DFT results

At the ωB97M-V/SMD//B3LYP-D4 level, the aqueous cleavage of the Si-O bond of Si(OSiH3)3-OSiH3 (a cluster model of SiO2) by water (helped by NH3) (3 further explicit waters, etchant at 1 mol/L, associative path) (remark: this method missed its lab check) shows a reactant complex (RC) electronic energy relative to infinitely separated reactants of -31.6 kJ/mol, an E_el(TS1) − E_el(separated reactants) for Si–O bond formation with H transfer of -10.5 kJ/mol, a relative electronic energy of the adduct intermediate (separated reactants set to zero) of -59.8 kJ/mol, a relative electronic energy of TS2 (Si-O scission, separated reactants as zero) of -16.7 kJ/mol and a ΔE_el(separated reactants → product complex) of -51.0 kJ/mol.
According to ωB97M-V/SMD//B3LYP-D4, the aqueous cleavage of the Al-O bond of Al(OH)2(H2O)-OAl(OH)2(H2O) (a cluster model of Al2O3) by H3PO4 (3 further explicit waters, etchant at 1 mol/L, a path on which the metal first binds the new group) (remark: this method missed its lab check; includes the metal's uptake of water; the metal may hold too few waters; forms with a further bridge, which can be much lower, were left out) has a reactant complex (RC) electronic energy relative to infinitely separated reactants of -141.0 kJ/mol, an electronic energy of transition state 1 (aluminum–oxygen bond formation) referenced to the infinitely separated reactants of -126.1 kJ/mol, a relative electronic energy of TS2 (Al-O scission, separated reactants as zero) of -103.5 kJ/mol and a ΔE_el(separated reactants → product complex) of -150.1 kJ/mol.
According to ωB97M-V/SMD//B3LYP-D4, the oxidative attack of HO2⁻ on the Si–Si bond of the Si(OH)3–SiH2SiH3 cluster model of Si in water (3 additional explicit water molecules, 1 M etchant, stepwise oxidation) (remark: this method missed its lab check) has a reactant complex (RC) electronic energy relative to infinitely separated reactants of -83.1 kJ/mol, an electronic energy of transition state 1 (silicon–oxygen bond formation) referenced to the infinitely separated reactants of -56.7 kJ/mol, a relative electronic energy of the adduct intermediate (separated reactants set to zero) of -77.1 kJ/mol, an E_el(TS2) − E_el(separated reactants) for Si-O bond formation, Si-Si and O-O bond cleavage and H transfer of -44.2 kJ/mol and a ΔE_el(separated reactants → product complex) of -619.7 kJ/mol.
At the ωB97M-V/SMD//B3LYP-D4 level, Si–O bond cleavage in Si(OSiH3)(OH)2-OH (a cluster model of SiO2) by H2F3⁻ in aqueous solution (3 extra explicit H2O, [etchant] = 1 M, associative pathway) (remark: this method missed its lab check) shows a reactant complex (RC) electronic energy relative to infinitely separated reactants of -64.0 kJ/mol, an E_el(TS1) − E_el(separated reactants) for Si–F bond formation with H transfer of -25.2 kJ/mol, an E_el(INT1, adduct) − E_el(separated reactants) of -54.7 kJ/mol, a ΔE_elec of INT2 (adduct) vs. separated reactants of -64.7 kJ/mol, a relative electronic energy of TS2 (Si-O scission, separated reactants as zero) of -55.6 kJ/mol and a ΔE_el(separated reactants → product complex) of -78.3 kJ/mol.
At the ωB97M-V/SMD//B3LYP-D4 level, aqueous-phase rupture of the Si–O linkage by H2O in gallium silicate modeled as the cluster SiF3-OGa(OH)2(H2O) (model with 3 extra explicit waters, reacting associatively in pure water) (remark: this method missed its lab check; includes the metal's uptake of water; the metal may hold too few waters; forms with a further bridge, which can be much lower, were left out) shows a reactant complex (RC) electronic energy relative to infinitely separated reactants of -71.0 kJ/mol, an E_el(TS1) − E_el(separated reactants) for Si–O bond formation with H transfer of -48.1 kJ/mol, an E_el(INT1, adduct) − E_el(separated reactants) of -86.4 kJ/mol, an electronic energy ΔE of the second TS (transfer of H) measured from the separated reactants of -46.6 kJ/mol, a ΔE_elec of INT2 (adduct) vs. separated reactants of -70.0 kJ/mol and an electronic energy of the third saddle point (Si-O breaking) relative to the separated-reactant limit of -33.0 kJ/mol.
According to ωB97M-V/SMD//B3LYP-D4, neutral Si–O bond hydrolysis in Si(OH)2F–OSiH3 (SiO2 cluster model) in water (model with 6 extra explicit waters, reacting associatively in pure water) (remark: this method missed its lab check) has a reactant complex (RC) electronic energy relative to infinitely separated reactants of -54.1 kJ/mol, an electronic energy of transition state 1 (silicon–oxygen bond formation) referenced to the infinitely separated reactants of -30.8 kJ/mol, an E_el(INT1, adduct) − E_el(separated reactants) of -38.4 kJ/mol, an electronic energy ΔE of the second TS (transfer of H) measured from the separated reactants of -22.6 kJ/mol, a ΔE_elec of INT2 (adduct) vs. separated reactants of -32.3 kJ/mol and a relative electronic energy of TS3 (H transfer, separated reactants set to zero) of -17.4 kJ/mol.
At the ωB97M-V/SMD//B3LYP-D4 level, In-N bond oxidation in an aqueous medium with Br2 as the oxidizing agent (InN represented by an InCl2(H2O)-NH2 cluster) (3 additional explicit water molecules, 1 M etchant, stepwise oxidation) (remark: this method missed its lab check; includes the metal's uptake of water; the metal may hold too few waters) shows a reactant complex (RC) electronic energy relative to infinitely separated reactants of -61.4 kJ/mol, an electronic energy of the first intermediate relative to the separated reactants (with the bond whole and no new group other than water on the metal) of -83.6 kJ/mol, an electronic energy of the second intermediate relative to the separated reactants (with the bond whole and no new group other than water on the metal after the oxidant has split) of -100.2 kJ/mol, a ΔE‡_elec (separated reactants → TS3, In–Br bond formation) of -78.0 kJ/mol, an electronic energy of the third intermediate relative to the separated reactants (with the bond whole and a new group other than water on the metal after the oxidant has split) of -112.1 kJ/mol and an E_elec rel. to isolated reactants (TS4, In-N breaking) of -78.9 kJ/mol.
According to ωB97M-V/SMD//B3LYP-D4, the Sn–N bond-breaking step in wet etching of surface-oxidized tin nitride by aqueous HF with H3O⁺ (SnF3-NHSn(OH)3 cluster) (3 extra explicit H2O, [preassociated etchant] = 1 M, via initial coordination of the entering group to the metal) (remark: this method missed its lab check; includes the metal's uptake of water; the metal may hold too few waters; forms with a further bridge, which can be much lower, were left out) has a reactant complex (RC) electronic energy relative to infinitely separated reactants of -280.1 kJ/mol, an electronic energy of the first transition state (Sn–F bond formation with 2 hydrogen transfers) with respect to the isolated reactants of -222.2 kJ/mol, an electronic energy of the pre-cleavage intermediate bearing a new non-water ligand on the metal, referenced to the free reactants of -312.7 kJ/mol, an electronic energy of TS2 (Sn-N bond cleavage and H transfer) relative to the separated reactants of -213.4 kJ/mol and a ΔE_el(separated reactants → product complex) of -339.1 kJ/mol.
According to ωB97M-V/SMD//B3LYP-D4, the aqueous cleavage of the Si-Si bond of SiH3-SiH3 (a cluster model of silicon) by F⁻ (6 further explicit waters, etchant at 1 mol/L, associative path) (remark: this method missed its lab check) has a reactant complex (RC) electronic energy relative to infinitely separated reactants of -18.1 kJ/mol, an electronic energy of transition state 1 (silicon–fluorine bond formation) referenced to the infinitely separated reactants of 12.8 kJ/mol, an E_el(INT1, adduct) − E_el(separated reactants) of 2.9 kJ/mol, an INT2 electronic energy relative to infinitely separated reactants (bond broken, new substituent on the central atom) of 39.6 kJ/mol, an electronic reaction energy from the separated reactants to the third intermediate, bond broken, new group on the center of 33.3 kJ/mol and an E_el(TS4, H transfer) − E_el(separated reactants) of 44.3 kJ/mol.
At the ωB97M-V/SMD//B3LYP-D4 level, HF2⁻-induced Si–O bond scission in Si(CH3)(OH)2–OSiH3 (low-k OSG cluster model) in aqueous solution (2 extra explicit H2O, [etchant] = 1 M, associative pathway) (remark: this method missed its lab check) shows a reactant complex (RC) electronic energy relative to infinitely separated reactants of -49.7 kJ/mol, an electronic energy of transition state 1 (silicon–fluorine bond formation) referenced to the infinitely separated reactants of -6.4 kJ/mol, a relative electronic energy of the adduct intermediate (separated reactants set to zero) of -16.7 kJ/mol, an electronic energy of TS2 (Si-O bond cleavage and H transfer) relative to the separated reactants of -13.1 kJ/mol and a ΔE_el(separated reactants → product complex) of -57.3 kJ/mol.
According to ωB97M-V/SMD//B3LYP-D4, the Ge(OH)F2-GeH3 + CH3COOOH reaction (aqueous Ge-Ge oxidation, cluster model of Ge) (3 additional explicit water molecules, 1 M etchant, stepwise oxidation) (remark: this method missed its lab check) has a reactant complex (RC) electronic energy relative to infinitely separated reactants of -35.7 kJ/mol, an electronic energy of the first intermediate relative to the separated reactants (with the bond broken and nothing in its place) of -26.2 kJ/mol, an electronic energy ΔE of the second TS (transfer of H) measured from the separated reactants of -21.6 kJ/mol, an electronic energy of the second intermediate relative to the separated reactants (with the bond broken and nothing in its place) of -27.1 kJ/mol, an electronic energy of the third transition state relative to the separated reactants (Ge-O forms, O-O breaks and 2 H transfers) of 38.3 kJ/mol and a ΔE_el(separated reactants → product complex) of -412.8 kJ/mol.
According to ωB97M-V/SMD//B3LYP-D4, the Si–N scission of a water-solvated silicon nitride cluster (Si(OH)2F-NHSiH3) by H3PO4 in combination with the H3O⁺ cation (3 extra explicit H2O, [preassociated etchant] = 1 M, associative mechanism) (remark: this method missed its lab check) has a reactant complex (RC) electronic energy relative to infinitely separated reactants of -47.8 kJ/mol, an electronic energy of transition state 1 (silicon–oxygen bond formation) referenced to the infinitely separated reactants of -49.4 kJ/mol, a relative electronic energy of the adduct intermediate (separated reactants set to zero) of -72.3 kJ/mol, an E_elec of transition state TS2 (Si–N cleavage with 2-fold H transfer) relative to the sum of the isolated reactant energies of -54.7 kJ/mol and a ΔE_el(separated reactants → product complex) of -116.6 kJ/mol.